Y3CoC4 (C2/m) | PBEsol+DMFT | largest lasting moment of a d shell in the paramagnet: 0.056 μB | largest instantaneous moment of a d shell: 1.384 μB | mass enhancement of the quasiparticles: 1.042